Computed values

r²SCAN predicts that orthorhombic AgGa$_2$PtSr in Cmme, No. 67 has a DOS near E$_F$ (about ±0.4 eV) of 0.498 states/eV per atom.

r²SCAN predicts that rhombohedral NiRu$_3$Y$_2$ in R$\bar{3}$m, No. 166 has a DOS near E$_F$ (about ±0.4 eV) of 0.796 states/eV per atom.

BEEF-vdW predicts that a Ge dopant on a Ga site (GeGa) in tetragonal Ga$_2$LaPdRh in I$\bar{4}$m2, No. 119 (1 in 10) has a DOS near E$_F$ (about ±0.4 eV) of 0.665 states/eV per atom.

BEEF-vdW gives In substituting for Si in Ag2CuSiS4 in I-4 (1 in 4) a DOS near E$_F$ (about ±0.4 eV) of 0.642 states/eV per atom.

OFR2 predicts that a Cd dopant on a Pd site (CdPd) in tetragonal Au$_4$CaPd$_2$ in I4/mmm, No. 139 (1 in 8) has a DOS near E$_F$ (about ±0.4 eV) of 0.320 states/eV per atom.

HSE03 gives rhombohedral Hf$_2$RhTi$_3$ in R$\bar{3}$m, No. 166 a DOS near E$_F$ (about ±0.4 eV) of 1.060 states/eV per atom.

HISS gives orthorhombic AlLa$_2$Pt$_4$Si$_3$ in C222, No. 21 a DOS near E$_F$ (about ±0.4 eV) of 0.411 states/eV per atom.

vdW-DF-C09 gives tetragonal NiRuW$_2$ in P4/mmm, No. 123 a DOS near E$_F$ (about ±0.4 eV) of 0.611 states/eV per atom.

MS-PBEl predicts that a neutral Rh vacancy (VRh) in tetragonal Mg$_4$NiRh in P4/mmm, No. 123 (24-atom cell) has a DOS near E$_F$ (about ±0.4 eV) of 0.445 states/eV per atom.

HISS predicts that a neutral Pt-on-In antisite defect (PtIn) in cubic InPdPtZr in F$\bar{4}$3m, No. 216 (32-atom cell) has a DOS near E$_F$ (about ±0.4 eV) of 0.430 states/eV per atom.

PBEsol predicts that Sr substituting for Ba in BaPt4Si4 in I4/m (1 in 4) has a DOS near E$_F$ (about ±0.4 eV) of 0.278 states/eV per atom.

HSE06 gives a neutral Tl vacancy (site 2 of 2) in FrTl2In in P21/m (32-atom cell) a DOS near E$_F$ (about ±0.4 eV) of 0.400 states/eV per atom.